Cd0.125Mg0.875GeAs2 [I-42d], random alloy by HSE06 hybrid DFT => energy gap to the conduction band edge at the zone-boundary point k = (0.5, 0.5, 0) 1.74 eV
yttrium scandate (YScO3) [Pnma, no. 62], vacancy-mediated O self-diffusion, ion charge: -2, path: the easiest by HSE06 on a learned potential's paths => E_mig 0.53 eV
Ge2SiAs3 [C2/m], As vacancy, site 4i at 0.34 0 0.95 by r2SCAN+rVV10 with HSE06 band edges => (-1/0) charge transition level above the VBM 0.36 eV, (-1/0) charge transition level below the CBM 0.74 eV, (-2/-1) charge transition level above the VBM 0.83 eV, (-2/-1) charge transition level below the CBM 0.27 eV
Zn(NH3)CO3 [Pna21, no. 33], N-on-O antisite, 4a (0.01, 0.11, 0.72) by r2SCAN+rVV10 with HSE06 band edges => E_ZPL (hole capture, initial charge -1) 2.91 eV, structural relaxation energy after a defect of charge -1 captures a hole 1.32 eV, mean energy of the phonons coupled to hole capture by a centre of charge -1 66 meV, crossing-point barrier for nonradiative multiphonon hole capture by the center in charge state -1 0.48 eV, emission peak energy for radiative hole capture in charge state -1 1.59 eV, free-to-bound emission linewidth at 300 K (hole capture in charge state -1) 0.75 eV
Ba2SrSnO [Imma, no. 74], (121) surface plane, terminated by Ba (out of BaSr), with Sr (out of BaSr) and Ba2Sn2O2 beneath by r2SCAN+rVV10 => outward relaxation of surface Ba atoms relative to the slab center -0.13 angstrom
BaCaCrF7 [P2/c], (010) surface, ending in half a plane of F over 2 F, from the bulk band edges by r2SCAN+U => E_vac − E_VBM 7.4 eV
NaErO2 [C2/c, no. 15], Cl-for-O substitution, crystallographic site 8f, atomic coordinates (0.21, 0.44, 0.21) by r2SCAN with HSE06 band edges (remark: further charges may be stable) => E_ZPL (hole capture, initial charge 0) 5.25 eV, structural relaxation energy after a defect of charge 0 captures a hole 0.96 eV, mean energy of the phonons coupled to hole capture by a centre of charge 0 49 meV, lower-bound Huang-Rhys factor for capture of a hole by the defect with charge 0 19.4, crossing-point barrier for nonradiative multiphonon hole capture by the center in charge state 0 4.79 eV, emission peak energy for radiative hole capture in charge state 0 4.29 eV
Bi(HSeO3)(SeO3) [Cc], interstitial O, in the growth that favours it most by r2SCAN+rVV10 with HSE06 band edges (remark: further charges may be stable) => formation energy at the VBM for charge state 0 1.11 eV, formation energy at the VBM for charge state -2 5.76 eV
reidite (zirconium silicate), Zr vacancy, Δμ at the growth limit of lowest defect ΔHf by r2SCAN with HSE06 band edges (remark: further charges may be stable) => defect formation energy at mid-gap 3.89 eV
rubidium chlorochromate (RbCrO3Cl) [P21/c, no. 14], (100) surface plane, O-terminated, with Rb beneath, from the bulk band edges by r2SCAN meta-GGA => electron affinity χ 4.6 eV
ordered Ga0.25Al0.75N [P-43m, no. 215], C-for-N substitution by r2SCAN with HSE06 band edges => (-1/0) charge transition level above the VBM 1.86 eV, (-1/0) charge transition level below the CBM 2.77 eV
ordered Ga0.5Al0.5N [Pmc21, no. 26], N-on-Al antisite by r2SCAN with HSE06 band edges => number of unpaired electrons in the +2 charge state 0.00, number of unpaired electrons in the +1 charge state 1, number of unpaired electrons in the 0 charge state 0.00, number of unpaired electrons in the -1 charge state 1, number of unpaired electrons in the -2 charge state 0.00
Heusler LuNi2Sn [Fm-3m, no. 225], (110) surface plane, LuNi2Sn-terminated, with LuNi2Sn beneath by r2SCAN meta-GGA => outward relaxation of surface Ni atoms relative to the slab center -0.15 angstrom, outward relaxation of surface Lu atoms relative to the slab center 0.24 angstrom, outward relaxation of surface Sn atoms relative to the slab center 0.05 angstrom
Ba2SrWO6 [I4/m, no. 87], (101) surface plane, terminated by half a plane of Sr, with O beneath by r2SCAN meta-GGA => outward relaxation of surface Sr atoms relative to the slab center -0.16 angstrom
La8Nb7O22 [Ccc2, no. 37], (110) surface plane, LaNbO2-terminated, with LaO beneath and, on the other side, O-terminated, with O and NbO beneath by r2SCAN meta-GGA => average surface energy 1.69 J m⁻², directionally averaged mean tensile surface stress f 0.9 N/m
ZrIrSn [P-62m, no. 189], (0001) surface plane, Ir2Sn3-terminated, with Zr3Ir beneath by r2SCAN meta-GGA => work function φ 4.6 eV